compound	space group	case	method	enthalpy of formation [eV/atom]
HfZrVS<sub>6</sub>	Cm, no. 8	free-standing 2D crystal, thickness 1 layer	r2SCAN+D3(BJ)	-1.49